{"formula": "Ba2As2TeO9", "sg": "P-1", "xc": "r2SCAN", "splitting of the top two valence bands [eV]": 0.05}
{"formula": "Ni6FeTi", "sg": "P4/mmm", "xc": "r2SCAN", "volume-specific absorption cross-section σ_abs/V of a small sphere in H₂O (400–700 nm) [μm²/μm³]": 8.8, "volume-specific absorption cross-section σ_abs/V of a small sphere in H₂O (700–1350 nm) [μm²/μm³]": 2.5}
{"formula": "Sn3Ni4Sr2Ge", "sg": "P-4m2", "xc": "r2SCAN", "mean Sr Bader volume [Å^3]": 18.3, "mean Ni Bader volume [Å^3]": 17.3, "mean Sn Bader volume [Å^3]": 24.3, "mean Ge Bader volume [Å^3]": 21.1}
{"formula": "KN2H6S", "sg": "C2/c", "xc": "r2SCAN+rVV10", "wavelength of the reflectance dip [nm]": 500, "minimum reflectance of the dip [%]": 5}